Compound; Space group; System; Theory; Remark; Result
hydroxylated (0001) surface of α-Al₂O₃ with a bridging OH density of 15.3 nm⁻²; -; Al atom (bonded to 3 F, and to O of the surface) of intact adsorbed AlF3, coverage 0.73 per nm²; HSE06 ΔSCF on r²SCAN+rVV10 geometries; its lab check passed, but had no case like this; ΔBE(Al 2p3/2) vs. the substrate peak 2.08 eV
α-cristobalite SiO₂(101) with single silanols (one OH per surface Si) at 4.9 per nm²; -; "reaction O-Ru(C5H5)* + H2O → O-Ru(OH)* + CpH (co-reactant's ligand exchange; following O-H* + RuCp2 → O-Ru(C5H5)* + CpH; the grafted Ru is bonded to one O and one OH of the surface), 1.63 nm² cell"; transition-state theory on RPBE//r²SCAN+rVV10; "r2SCAN+rVV10 missed its lab check on barriers; a lower path may exist; a spin crossing wasn't calculated; the products lie above the transition state"; "log₁₀ of the rate of crossing the barrier from the gas, per free site, in s⁻¹, at p = 1 Torr and T = 200 °C -7.2; log₁₀ of the rate of crossing the barrier from the gas, per free site, in s⁻¹, at p = 1 Torr and T = 300 °C -5.8; log₁₀ of the rate of crossing the barrier from the gas, per free site, in s⁻¹, at p = 1 Torr and T = 400 °C -4.7; log10 k_ads→TS (k in s⁻¹) at 100 °C -4.1; log10 k_ads→TS (k in s⁻¹) at 200 °C -0.8; log10 k_ads→TS (k in s⁻¹) at 300 °C 1.4"
bare Cu(111); -; (diisopropylamino)silane adsorbed, 0.88 nm² cell; RPBE//r²SCAN+rVV10; not checked against measurements; E_ads of the molecule (negative = bound) 0.82 eV
interstitial H in amorphous Ga2O3; -; charge -1, with H bonded to Ga at 1.54 Å, and 2.32 Å from the nearest O; r2SCAN; "a learned potential made the glass; this method's wavenumbers just missed their lab check"; "harmonic ν_max of H 2037 cm⁻¹; H Bader charge -0.36 e"
molybdenum; Im3̄m, cubic; vacancy-trapped chlorine, Cl next to 9 Mo, including the vacancy's formation, Cl taken from Cl2 gas; RPBE on rescaled r²SCAN geometries; not checked against measurements; "dissolution energy neglecting zero-point vibrations 3.32 eV; energy of solution corrected for zero-point vibrations using r2SCAN frequencies 3.34 eV"
the gas-phase reaction MoOF4 + SiH(OSiH3)3 → MoH(O)F3 + SiF(OSiH3)3; -; "second reactant: a molecular model of a hydride; surface modeled: silica"; CCSD(T)//ωB97X-D3(BJ); not checked against measurements; H(products) − H(reactants) at 298 K -51.4 kJ/mol
In₂O₃ in the amorphous phase; -; "O atom (neighbours In at 2.08 Å (which has 4 O), In at 2.19 Å (4 O), In at 2.24 Å (5 O), In at 2.29 Å (7 O); 2.55 Å from the defect) at an O vacancy (charge 0; the missing O was bonded to 3 In; nearest metals In at 1.8 Å, In at 1.8 Å, In at 2.5 Å, In at 3.4 Å and In at 3.7 Å), 1 eV broadening, energy scale calibrated to ZnO's measured peak"; r²SCAN with a full core hole; "such values missed their lab check; a learned potential made the glass"; "photon energy at which the O K-edge absorption cross section first reaches 0.25 Mb 531.00 eV; E_centroid (O K-edge XAS, 528–548 eV) 538.27 eV; E_peak (O K-edge XAS, peak 1 of 3) 533.6 eV; O K-edge XAS peak position (peak 2 of 3) 540.8 eV; O K-edge absorption peak energy (3rd of 3 peaks) 544.1 eV"
Cr + Lu system (two neutral atoms in free space); -; lowest electronic state found, spin-unrestricted; scalar-relativistic Hartree-Fock; unlike r2SCAN's; "N_α − N_β at R = 1.3 Å 3; N_α − N_β at R = 1.4 Å 3; N_α − N_β at R = 1.6 Å 5; N_α − N_β at R = 1.8 Å 5; N_α − N_β at R = 2 Å 5; N_α − N_β at R = 2.2 Å 7"
the gas-phase ion-pair formation e⁻ + SnHF → SnF⁺ + H⁻ + e⁻; -; -; r²SCAN-D4//ωB97X-D3(BJ); not checked against measurements; 0 K thermochemical limit for the reaction 9.15 eV
first transition state in the aqueous cleavage of the Zr-O bond of Zr(OH)3-OSi(OH)3 (a cluster model of a silicate of Zr) by H3PO4; -; "3 further explicit waters, etchant at 1 mol/L, a path on which the metal first binds the new group; at this point: Zr-O forms"; B3LYP-D4/C-PCM; -; "Zr–O_LG distance (LG: leaving group) 1.971 Å; imag. freq. (abs. value) 75 cm⁻¹; bond-forming Zr–O distance 3.286 Å; ∠(incoming group···central atom–leaving group) 92 degrees"
wurtzite-type GaN with zinc substituted on 16.7% and zirconium on 16.7% of the cation sites; -; (0001) film at -2% biaxial strain, one quasi-random Ga32Zn8Zr8N48 cell; r2SCAN; the same calculation in HSE06 missed its lab check; calculated energy band gap (counting any defect levels) 1.8 eV
reaction of GeCl₄ with SiH₂Cl₂ to form GeCl₃SiHCl₂ and HCl in the gas phase; -; -; PW6B95-D3(BJ)//ωB97X-D3(BJ); not checked against measurements; activation enthalpy at 298 K relative to the separated reactants on the singlet surface 239.3 kJ/mol
Cl⁻ + BCl₂⁺ ion-pair channel of gas-phase BCl₃ under electron impact; -; -; PBE0-D3(BJ)//ωB97X-D3(BJ); not checked against measurements; 0 K thermochemical limit for the reaction 8.94 eV
gas-phase reaction ZrEt(OMe)3 → ZrEt(OMe)2 + OMe; -; -; ωB97M(2)//PBE0-D3(BJ); not checked against measurements; bond dissociation enthalpy at 298 K 494.0 kJ/mol
rutile GeO2; P42/mnm; In on Ge's site, charge -1, no free-carrier scattering, averaged over directions; HSE06 (partly with r²SCAN force constants) + T-matrix and Boltzmann transport; "the same calculation in r2SCAN missed its lab check on dopants that give free carriers; the defect's scattering is probably a little low"; "κ_L at 300 K with 1 × 10¹⁷ defects/cm³ 52.4 W/m-K; k_L (300 K, defect conc. 1e18 cm⁻³) 52.2 W/m-K; lattice heat conductivity for 1 × 10¹⁹ defects per cubic centimeter at 300 K 50.6 W/m-K; κ_L at 300 K with 1 × 10²⁰ defects/cm³ 41.6 W/m-K; phonon thermal conductivity at 300 K and a defect density of 1 × 10²¹ cm⁻³ 22.6 W/m-K"
a-HfO₂ with an OH site density of 6.7 sites/nm²; -; reaction AlMe2(OiPr) → AlMe(OiPr)* + Me* (AlMe2(OiPr) = isopropoxodimethylaluminium), 1.19 nm² cell; r²SCAN+rVV10; one patch of a glass that a learned potential made; "newly formed Al-O bond length in the product 1.77 Å; newly formed C-Hf bond length in the product 2.30 Å"
W(110) surface covered by half a monolayer of oxygen on triply coordinated sites in a (2×1) pattern; -; reaction SiMe3(NMe2) → SiMe3* + NMe2* (SiMe3(NMe2) = (dimethylamino)trimethylsilane), 1.13 nm² cell; r²SCAN+rVV10; this method missed its lab check on barriers; "transition-state energy relative to the adsorbed state 0.66 eV; TS energy relative to separated reactants -0.20 eV"
bare Co(0001) slab; -; "bis(ethylcyclopentadienyl)ruthenium adsorbed on a full inhibitor layer of ethanol (bound by EtOH → C2H5O* + ½ H2; 5.4 per nm²), 1.47 nm² cell"; rev-vdW-DF2//r²SCAN+rVV10; not checked against measurements; E_ads of the molecule (negative = bound) -0.55 eV
interstitial molecular O₂ in amorphous indium gallium oxide (In:Ga = 3:1); -; at a site beside a void where it rests at charge 0 as a triplet O2 molecule, with O bonded to no metal, and O bonded to no metal, Fermi level at the conduction band minimum, against O2 gas; r2SCAN; "a learned potential made the glass; not checked against measurements, and a related check on crystals missed; without dispersion; one site in one model"; "E_form, charge state 0 0.90 eV; E_form, charge state -1 0.75 eV; E_form, charge state -2 0.73 eV"
aqueous cleavage of the Sn-O bond of Sn(OH)3-OGa(OH)2(H2O) (a cluster model of an oxide of In, Ga, Zn or Sn, such as IGZO or ITO) by HF2⁻; -; 3 further explicit waters, etchant at 1 mol/L, a path on which the metal first binds the new group; r²SCAN-D4/SMD//B3LYP-D4; "this method missed its lab check; the metal has fewer neighbors than in many solids, so may react far more easily than its film; the metal may hold too few waters; ωB97M-V's barriers on metals are below measured ones; forms with a further bridge, which can be much lower, were left out"; "ΔG‡ at 25 °C (maximum rise in G from the reactants or any prior minimum) 44.6 kJ/mol; log10 of the pseudo-first-order Eyring rate constant per bond in s⁻¹ at 25 °C and 1 mol/L etchant 5.0"
amorphous Ga-Zn oxide (Ga:Zn = 2:1); -; "Zn atom (neighbours O at 1.97, 2.09, 2.12, 2.16 and 2.21 Å; nearest metal Zn at 2.82 Å; 2.71 Å from the defect) at an O vacancy holding two H (charge +1; as two H on metals; the missing O was bonded to 2 Ga and 2 Zn; nearest metals Ga at 2.2 Å, Zn at 2.4 Å, Ga at 2.4 Å, Zn at 2.6 Å and Ga at 3.6 Å)"; HSE06 on r²SCAN geometries; "a learned potential made the glass; the isotropic part lacks core polarization; this form is never the stable one in HSE06"; "⁶⁷Zn Fermi contact coupling constant -8.2 MHz; ⁶⁷Zn hyperfine principal value (smallest in magnitude) -8.0 MHz; ⁶⁷Zn hyperfine principal value (intermediate in magnitude) -8.3 MHz; principal ⁶⁷Zn HFCC (largest in magnitude) -8.3 MHz"
the gas-phase protolysis WF6 + H2O2 → W(OOH)F5 + HF; -; -; PBE0-D3(BJ)//ωB97X-D3(BJ); the same calculation in ωB97M-V missed its lab check on activation energies; activation enthalpy at 298 K relative to the separated reactants on the singlet surface 73.8 kJ/mol
IGZO; R3m, rhombohedral; W_{Ga} center, ordered model, charge +3, no free-carrier scattering, 1e20 defects/cm³, averaged over directions; r²SCAN + T-matrix and Boltzmann transport; "this method missed its lab check on dopants that give free carriers; the defect's scattering is probably a little low; the real, disordered material conducts heat much less well"; "κ_lat at 300 K with boundary scattering (L = 20 nm) 4.44 W/m-K; κ_lat at 300 K with boundary scattering (L = 100 nm) 7.16 W/m-K; κ_lat at 300 K with boundary scattering (L = 1000 nm) 11.8 W/m-K"
decomposition of adsorbed Ti(NH₂)F₂ to adsorbed TiF₂ and adsorbed NH₂ on N/Ti-terminated TiN(100); -; -; RPBE//rev-vdW-DF2; -; activation energy (E_a) relative to the adsorbed reactant state 1.34 eV
(0001) face of wurtzite-structure ZnO after hydroxylation, carrying 5.6 OH bridges per nm²; -; "C atom (in CH4InO; bonded to 3 H and In) of the adsorbed product of the step O-InMe2* + H2O → O-InMe(OH)* + CH4 (earlier: InMe3 binds at O-H and loses Me as CH4), coverage 0.92 per nm²"; PBEsol ΔSCF on r²SCAN+rVV10 geometries; "not checked against measurements; the slab has an unscreened polarization field; the product may have lower forms"; C 1s core-level shift relative to C bonded to 3 H and In in gas-phase InMe3 -1.70 eV
extra Mg atom in porous organosilicate glass (SiCOH) with two methyl groups to three Si; -; charge 0, mean over cells' lowest sites; r²SCAN+rVV10 on r²SCAN geometries; "not checked against measurements; the glass is a bond-switching model"; "dissolution energy relative to bulk Mg 0.94 eV; solution energy (atomic Mg reference) -0.87 eV"
4H-SiC; P63mc; Au on Si's site, 4H polytype, hexagonal (h) Si site, neutral, 3 unpaired electrons; r2SCAN; -; "Au-C bond length (3 nearest C atoms) 2.12 Å; Au–C bond-stretching force constant (3 nearest C neighbours) 6.4 eV/Å²; 4th shortest Au–C interatomic distance 2.14 Å; spring constant along the line from gold to the 4th closest carbon atom 5.9 eV/Å²"
Al(N(CH3)2)2F adsorbed on Al-terminated Al3Ta(110); -; -; rev-vdW-DF2; this method missed its lab check on binding energies; "harmonic ΔG_ads at 200 °C, 10 Pa -1.52 eV; harmonic ΔG_ads at 300 °C, 10 Pa -1.20 eV; harmonic ΔG_ads at 400 °C, 10 Pa -0.88 eV"
dissociative (e,2e) ionization of gas-phase IrO(OH) to OH⁺ and neutral IrO; -; -; ωB97M-V//ωB97X-D3(BJ); "not checked against measurements; unsure, as CCSD(T) disagrees; a ground state's spin is unsure"; 0 K thermochemical limit for the reaction 17.35 eV
diamond cubic Si; Fd-3m; C on Si's site next to interstitial N, charge -1, atom: C with 4 Si at 1.94 to 2.02 Å, part of the defect; HSE06 ΔSCF on r²SCAN geometries; "such values missed their lab check; one k-point can split like atoms by about 0.3 eV"; C 1s core-level shift with respect to C_Si in the 0 charge state -0.76 eV
bare Pnma-NiSi(010) (shortest cell edge along b); -; "surface Si atom (bonded to 4 Ni and Si, and to C of the adsorbate; level with the adsorbate-free surface's top heavy atom) beside intact adsorbed Mo(CO)6, coverage 0.89 per nm²"; PBEsol ΔSCF on r²SCAN+rVV10 geometries; "its lab check passed, but had no case like this; the thin slab distorts; the surface is metastable, as it has a lower form; at best metastable, as a reacted form is lower; a bond of the surface opens"; "BE(Si 2p3/2) relative to the Fermi edge with single-line experimental calibration 99.44 eV; ΔBE(Si 2p3/2) vs. the substrate peak -0.33 eV"
Cr adatom on free-standing single-layer hexagonal BN with a four-atom vacancy (one N plus its three nearest neighbours) whose 6 rim atoms are singly H-terminated; -; where it lands; r²SCAN+rVV10; -; "net Bader charge of Cr 0.11 e; Cr magnetic moment (Hirshfeld) 5.59 Bohr magnetons; net spin moment 6 Bohr magnetons; shortest Cr–B interatomic distance 2.75 Å"